Computed values

compound & symmetry & case & functional & remark & result & experiment \\
\hline
ZnBe3Se4 & Pm & - & a search for surface states (r²SCAN+rVV10) & may differ on a face or cut of like energy & calculated part of the gap that surface states fill 0.37 eV; calculated reach of filled surface states into the gap 0.22 eV; calculated reach of empty surface states into the gap 0.14 eV & - \\
Al$_{2}$Si$_{2}$O$_{7}$ & P2$_{1}$/c & - & r²SCAN & - & formation energy -3.10 eV per atom & Al2Si2O7 (metakaolinite): formation enthalpy = -3.125 eV/atom (298 K) \\
Li$_{12}$Mo$_{5}$O$_{20}$(AsO$_{4}$) & P1 & - & HSE & - & calculated band gap 1.80 eV & - \\
titanium tungsten oxide TiWO$_{5}$ & P4/n & - & r²SCAN+U & - & calculated least direct gap 3.20 eV & - \\
BeW2N4 & R-3m & (0001) surface & r²SCAN+rVV10 & - & surface energy 0.35 J/m² & - \\
LiCu$_{3}$ZnSi$_{2}$S$_{7}$ & Cc & - & r²SCAN & - & density 3.57 g/cm³; energy above competing phases 25 meV/atom; cohesive energy 3.94 eV/atom & - \\
magnesium hafnium arsenide MgHfAs$_{2}$ & P$\bar{3}$m1 & (01$\bar{1}$3)-oriented surface & r²SCAN & - & surface energy 1.00 J/m² & - \\
Be4PoSe3 & Pmm2 & - & HSE & - & calculated band gap 1.89 eV & - \\
rubidium chromium oxide RbCrO$_{2}$ & R$\bar{3}$m & - & r²SCAN & - & volume 13.0 Å³ per atom & - \\
cesium aluminate (CsAlO$_{2}$) & Fd$\bar{3}$m & - & r²SCAN+rVV10 & - & bulk modulus 105 GPa & - \\
strontium iridium tantalum oxide Sr$_{12}$IrTa$_{7}$O$_{32}$ & P1 & - & HSE & the magnetic order is undecided & net magnetic moment 0.04 μB per atom & - \\
MgTi2N3 & Immm & - & r²SCAN & - & calculated band gap 0.00 eV & - \\
Mg3Ga6Al4Sn3P16 & P-43n & - & r²SCAN & - & formation energy -0.52 eV per atom & - \\
Ta$_{3}$SiTe$_{6}$ & Pnma & - & r²SCAN+rVV10 & - & density 8.52 g/cm³; energy above competing phases -1 meV/atom; cohesive energy 4.93 eV/atom; states at Fermi level 0.37 per eV per atom & - \\
ferric titanate (Fe$_{2}$TiO$_{5}$) & Cmc2$_{1}$ & - & r²SCAN+U & - & density 4.35 g/cm³; energy above competing phases 19 meV/atom & Fe2TiO5 (pseudobrookite, Cmcm): density = 4.36 g/cm³ (from X-ray cell) \\
BSe & R3m & (11-20) surface & r²SCAN+rVV10 & - & surface energy 1.22 J/m² & - \\
BaB6C15N3 & R32 & - & r²SCAN & - & shear modulus 62 GPa; Young's modulus 150 GPa & - \\
Ag2HgSnS4 & I-4 & - & r²SCAN+rVV10 & - & net magnetic moment 0.00 μB per atom & - \\
delta′-LiAl$_{3}$ (100) surface & Pm$\bar{3}$m & - & r²SCAN & - & surface energy 1.02 J/m² & - \\
MoBS$_{3}$ & P$\bar{3}$m1 & - & r²SCAN+rVV10 & - & shear modulus 42 GPa; Young's modulus 102 GPa & - \\
titanium tantalum tin carbide Ti$_{4}$Ta$_{2}$Sn$_{3}$C$_{4}$ & P$\bar{6}$m2 & - & LDA & - & volume 13.8 Å³ per atom & - \\
LiTlHgZnS4 & I-4 & - & r²SCAN & - & net magnetic moment 0.00 μB per atom & - \\
Sr2CdGe3(PO4)6 & Cm & - & r²SCANh & - & net magnetic moment 0.00 μB per atom & - \\
Li2PbW2TeO12 & P2/c & - & r²SCAN+U & - & formation energy -1.83 eV per atom & - \\
titanium osmium silicide Ti$_{2}$Os$_{3}$Si & Cmmm & - & r²SCAN & - & formation energy -0.71 eV per atom & - \\
Cu$_{5}$O$_{5}$N & P$\bar{1}$ & - & r²SCAN+U+rVV10 & - & bulk modulus 62 GPa & - \\
gallium aluminum oxide GaAlO$_{3}$ & R3c & neutral O monovacancy (V$_{\mathrm{O}}$) & r²SCAN & - & change of the net moment by a vacancy 0.00 μB & - \\
cesium silver telluride CsAgTe & P2$_{1}$3 & - & r²SCAN & - & density 5.36 g/cm³; cohesive energy 2.70 eV/atom & - \\
scandium iridium molybdenum oxide Sc$_{7}$IrMo$_{8}$O$_{32}$ & P2 & - & r²SCAN+U & - & shear modulus 67 GPa; Young's modulus 180 GPa & - \\
Mo2CoAl3 & P63/mmc & - & r²SCAN & - & formation energy -0.30 eV per atom & - \\
hafnium zirconium nitride Hf$_{2}$ZrN & Cmmm & (110)-oriented surface & r²SCAN & - & work function 3.67 eV & - \\
Ni$_{4}$(Se$_{2}$O$_{7}$)(SeO$_{4}$)$_{3}$ (010) surface & Amm2 & - & HSE06, as a correction to r²SCAN+U+rVV10 & - & ionisation energy by HSE06 9.74 eV; electron affinity by HSE06 5.53 eV & - \\